Computed values

Experiment gives InP (zincblende, F-43m) a defect level above the valence band of 210 meV (for Ge, deep acceptor). According to HSE06, a Ge dopant on a P site in InP (lowest-energy configuration for each charge state) has an E(0/-) - E_VBM of 0.26 eV, a rate of change with pressure of ET − EV for the (0/-1) level of -5 meV/GPa and a d[EC − ε(0/-1)]/dP of 94 meV/GPa.